First-principles data

| compound | space group | case | theory | remark | result |
|---|---|---|---|---|---|
| ordered Mg0.5Zn0.5Pt3 | Fm-3m, cubic | - | PBEsol | - | isotropic aggregate V_P 4.426 km s⁻¹; polycrystalline transverse sound velocity 2.238 km s⁻¹; elastic Debye temperature θ_D 304.7 K |
| AcNaPb2S4 | I4/mmm, tetragonal | - | HSEsol | - | calculated direct band gap 1.316 eV; reciprocal of the direction-averaged inverse hole effective mass 0.158 m₀ |
| Sr2PtSn6 | P-3m1 | (10-10) surface, 11.6 Å film | HSE06 | doubtful | density of states N(E) averaged over approximately E_F ± 0.2 eV 0.327 states/eV per atom |
| ordered In0.5Al0.25Ga0.25P0.5As0.5 | P2, monoclinic | - | PET-OMAD-S (machine-learned potential) | - | shear modulus (VRH average) 31.54 GPa; E_Hill 81.46 GPa; E_mix (ref. InGaPAs and InAlPAs, both P2221) 1.073 meV atom⁻¹; Voigt-Reuss-Hill Poisson ratio ν_VRH 0.291; empirically predicted hardness H_V 4.762 GPa; isotropic aggregate V_P 4.800 km s⁻¹ |
| barium titanate (001) | C2/c, monoclinic | film thickness 8.9 Å | TM | - | ionization energy 5.51 eV |
| In3Ga5Se6S2 | Pm | Zn substituting for Ga (site 4 of 5), 1 in 10 | LDA | doubtful: it includes the strain energy of another functional's geometry | substitution energy E_sub 0.54 eV |
| hexagonal Ni3Sn | - | point defect Ga_Sn, 1/6 substitution | r2SCAN+SOC | - | density of states N(E) averaged over approximately E_F ± 0.4 eV 0.852 states/eV per atom |
| Br5Na3Tl2 | C2/m, monoclinic | neutral point defect V_Br (4-fold site), supercell size: 30 atoms | LDA | - | net spin magnetization integrated over the cell 0.996 μB; maximum local spin moment 0.337 μB |
| GaPSe4 | P-42c, tetragonal | point defect Cl_Se, 1/32 substitution | r2SCAN+D3(BJ) | - | net spin magnetization integrated over the cell 1 μB; maximum local spin moment 0.224 μB |
| GeSi5 | P63mc | neutral Si-on-Ge antisite, 48-atom cell, Ge-rich | r²SCAN | - | formation energy E_f -0.08 eV |
| Au2Cu8Si (100) | C2/m, monoclinic | film thickness 19.0 Å | r2SCAN+SOC | - | work function φ 4.65 eV |
| CoCu5Y6 (001) | Immm, orthorhombic | film thickness 21.6 Å | r²SCAN | - | work function φ 3.21 eV |